{"compound": "threefold-coordinated Si atom (C_3≡Si•) near the interface of SiO2 on polar 4H-SiC faces", "system": "0.8 Å into the 4H-SiC from interface 1, the Si face, (0001), of 4H-SiC against SiO2, total charge 0, reaction: Si-H + H′2 → Si-H′ + HH′", "method": "RPBE + transition-state theory with a kT/h prefactor", "remark": "one path at one site in one model; an end point may not be fully relaxed; the products have a lower arrangement; the same calculation in HSE06 missed its lab check", "decadic logarithm of the ZPVE-corrected rate constant of the reverse reaction in s⁻¹ at 125 °C": -18.3, "decadic logarithm of the ZPVE-corrected rate constant of the reverse reaction in s⁻¹ at 400 °C": -5.3}
{"compound": "As dangling bond backed by two Ga and one As, near the Al2O3/As-terminated GaAs(001) interface", "system": "1.2 Å into the GaAs from interface 1, the upper As-terminated (001) face of GaAs against Al2O3, total charge 0, reaction: among the atoms of As• + HCl, a step that breaks Cl-H and forms As-H", "method": "r²SCAN + transition-state theory with a kT/h prefactor", "remark": "one path at one site in one model; a more direct path may be much lower; not checked against measurements", "decadic logarithm of the ZPVE-corrected rate constant of the reverse reaction in s⁻¹ at 125 °C": -9.9, "decadic logarithm of the ZPVE-corrected rate constant of the reverse reaction in s⁻¹ at 400 °C": -0.4}